Computed values

compound; space group; case; method; remark; result
FeB-type TiSi; Pnma, no. 62; -; LDA; -; D(E) averaged from about 0.4 eV below to about 0.4 eV above EF 0.393 states/eV per atom
ScMgGe2; Amm2, no. 38; -; PBEsol; -; D(E) averaged from about 0.4 eV below to about 0.4 eV above EF 0.459 states/eV per atom
Zn8Cu5; I-43m, no. 217; Va_{Zn}[0] center (11-fold site), 26-atom host supercell; PBE; doubtful: the average over energy may be far from the value at the Fermi level itself, and can even change the other way; D(E) averaged from about 0.4 eV below to about 0.4 eV above EF 0.267 states/eV per atom
WTaS2Se2; P3m1, no. 156; -; r2SCAN+rVV10; -; D(E) averaged from about 0.4 eV below to about 0.4 eV above EF 0.351 states/eV per atom
VWS4; P-6m2, no. 187; -; r2SCAN; -; "D(E) averaged from about 0.4 eV below to about 0.4 eV above EF 0.159 states/eV per atom; DOS spin polarization near EF -37.65 %; maximum local spin moment 0.843 μ_B"
MoTaS2Te2; P-6m2, no. 187; Mo_{i}[0] center, 24-atom host supercell; rev-vdW-DF2; -; D(E) averaged from about 0.4 eV below to about 0.4 eV above EF 0.584 states/eV per atom
ZrCuSi2; P4/nmm; Hf substituting for Zr, 25% Hf; r2SCAN; -; D(E) averaged from about 0.4 eV below to about 0.4 eV above EF 0.348 states/eV per atom
delta-MoN; P6_3mc, no. 186; Va_{Mo}[0] center (site 2 of 2), 32-atom host supercell; revPBE; -; D(E) averaged from about 0.4 eV below to about 0.4 eV above EF 0.448 states/eV per atom
C14 VBe2; -; -; PBE; doubtful; D(E) averaged from about 0.4 eV below to about 0.4 eV above EF 0.679 states/eV per atom
Sn2ZnPt; P-3m1, no. 164; Pd_{Pt} center, substitution level 1/9; PBE; -; D(E) averaged from about 0.4 eV below to about 0.4 eV above EF 0.427 states/eV per atom
costibite CoSbS; -; Ga_{Co} center, substitution level 1/8; PBEsol; doubtful: the average over energy may be far from the value at the Fermi level itself, and can even change the other way; D(E) averaged from about 0.4 eV below to about 0.4 eV above EF 0.315 states/eV per atom
Zn6AuNi5; Pmmm, no. 47; -; PBEsol; -; D(E) averaged from about 0.4 eV below to about 0.4 eV above EF 0.352 states/eV per atom
PbAl; P4/mmm, no. 123; -; PBE; doubtful; D(E) averaged from about 0.4 eV below to about 0.4 eV above EF 0.551 states/eV per atom
MoTiS2Se2; P-6m2, no. 187; -; PBEsol; -; D(E) averaged from about 0.4 eV below to about 0.4 eV above EF 0.366 states/eV per atom
4H-NbSe2; -; -; PBE+D3(BJ); doubtful; D(E) averaged from about 0.4 eV below to about 0.4 eV above EF 0.704 states/eV per atom
Si3C; P3m1, no. 156; P_{C} center, with 11.1% phosphorus; PBEsol; -; D(E) averaged from about 0.4 eV below to about 0.4 eV above EF 0.208 states/eV per atom